TmVTeO6 (P-421m) by r²SCAN+rVV10 -> K$_0$ 92 GPa
LuZnAl (P-6m2) by r2SCAN -> K$_0$ 82 GPa
Cs$_2$KRuF$_6$ (Fm-3m) by r2SCAN -> K$_0$ 40 GPa
Zr2BI (P63/mmc), no spin by r2SCAN -> K$_0$ 91 GPa
Na$_3$Pt$_4$Ge$_4$ (I-43m) by r2SCAN -> K$_0$ 97 GPa
MgNiCuIn (F-43m) by r2SCAN -> K$_0$ 108 GPa
Ag$_2$AuIn$_4$Pb$_2$ (I4/mmm) by r2SCAN -> K$_0$ 57 GPa
Ni$_2$HfGa (Fm-3m) by PBE -> K$_0$ 159 GPa
NaNbS$_2$ (P6$_3$/mmc) by PBE -> K$_0$ 77 GPa
LaMo$_2$Al$_4$ (I4/mmm) by r2SCAN -> K$_0$ 129 GPa
zirconium monoboride (Cmcm) by r2SCAN -> K$_0$ 175 GPa
ZrW$_2$Si$_6$ (I4/mmm), non-spin-polarized by r2SCAN -> K$_0$ 191 GPa